First-principles data

compound  symmetry  system  experiment  method  remark  result
OH-terminated amorphous SiO2 (4.1 OH nm⁻²)  -  reaction O-[C3H9Si]* + HfCl4 → O-HfCl3* + [C3H9Si]Cl at a full inhibitor layer of (dimethylamino)trimethylsilane (bound by SiMe3(NMe2) + H* → SiC3H9* + C2H7N; 2.8 per nm²), less one molecule per cell,, 1.45 nm² cell, gas at 10 Pa  -  transition-state theory on optB88-vdW//r2SCAN+rVV10  not checked against measurements; one patch of a glass that a learned potential made; the slab has a lower form; with estimated vibrations  lg(k/s⁻¹) for the reaction starting from the adsorbed state, 250 °C -2.5
Pca2_1 Hf0.5Zr0.5O2 (110) slab in vacuum (8 cation layers)  -  polar axis c, Hf and Zr in alternate planes, with 2 × (O replaced by 2 F) on each face per 37 Å² cell  -  one-shot HSE06 on r2SCAN+rVV10 orbitals and geometries  not checked against measurements  specific surface energy (mean of both faces, relative to the crystal and free HF and H2O at 0 K) -0.54 J/m2; total energy referenced to the monoclinic (P21/c) bulk crystal and isolated HF and H2O at T = 0 K -87.5 meV per cation; parent-crystal ΔE vs. bulk monoclinic (P21/c) 66.7 meV per cation; total-energy change per oxygen atom of the bare film replaced by 2 F, with uptake of HF and release of H2O (exothermic if negative) -2.446 eV; ionisation potential shift relative to the clean slab (measured from the bulk valence band maximum, averaged over the two faces) 3.49 eV
wurtzite CdSe  #186  arsenic dopant on a selenium site  CdSe (P63mc): defect level above the valence band 750 meV, or 0.75 eV (for As, acceptor)  hybrid DFT (HSE06)  spin-orbit coupling matters here, and is left out; not checked against measurements  acceptor ionization energy (0/−) 0.60 eV; (0/−) charge transition level below the CBM 0.98 eV
gaseous SiH(NEt2)  -  name: (diethylamido)hydridosilicon  -  binary-encounter-Bethe (BEB) theory on Hartree-Fock orbitals with an ωB97M-V threshold  not checked against measurements  10 eV total electron ionisation (EI) cross-section 0.539 Å²; 12 eV total electron ionisation (EI) cross-section 1.34 Å²; 15 eV total electron ionisation (EI) cross-section 2.84 Å²; 20 eV total electron ionisation (EI) cross-section 6.43 Å²; 30 eV total electron ionisation (EI) cross-section 11.7 Å²; 50 eV total electron ionisation (EI) cross-section 15.8 Å²
ZnO  -  nitrogen dopant on an oxygen site, charge 0, spin 1/2, about Cs symmetry, nucleus: O with 4 Zn at 1.97 to 1.99 Å, 3.16 Å from the atom with the most spin, mean of 2 alike  -  hybrid DFT (HSE06)  its structure isn't quite that of the measured centre  principal component of A(¹⁷O) with the smallest absolute value -2.91 MHz; ¹⁷O principal hyperfine coupling constant (middle by magnitude) -3.02 MHz; oxygen-17 hyperfine interaction tensor eigenvalue farthest from zero -17.9 MHz; core-polarisation term of the isotropic ¹⁷O HFCC 4.10 MHz
gaseous TaCp(CO)4  -  -  -  ωB97M-V//PBE0-D3(BJ)  -  ground-state spin multiplicity 1
low-density amorphous InGaZnO4 (5.53 g/cm³)  -  Ga atom (bonded to 4 O; 3.89 Å from the defect) at an O vacancy holding one H (charge -1; as H on metal; the missing O was bonded to 1 Ga and 3 Zn; nearest metals Zn at 2.0 Å, Ga at 2.2 Å, Zn at 2.5 Å, Zn at 2.5 Å and Zn at 2.7 Å)  -  DFT (r2SCAN)  such values missed their lab check; a learned potential made the glass; it may ionize in a larger cell; metals trap two of the electrons, and in HSE06 such forms are almost never as stable as charge +1  C_Q(⁷¹Ga) 12.3 MHz; EFG tensor asymmetry 0.81
OH-terminated amorphous Ta2O5 (4.7 OH nm⁻²)  -  reaction Ru(tmm)(CO)3 → Ru(tmm)(CO)2* + CO (Ru(tmm)(CO)3 = tricarbonyl(trimethylenemethane)ruthenium), 1.27 nm² cell  -  optB88-vdW//r2SCAN+rVV10  r2SCAN+rVV10 missed its lab check on barriers; one patch of a glass that a learned potential made; the slab has a lower form  reaction barrier from the adsorbed state 1.61 eV; apparent barrier (transition state vs. separated reactants) 0.54 eV